With HISS, we obtain for Cu4Ni2Sn3Sb3 (R32, rhombohedral) a volume of 18.0 Å³/atom.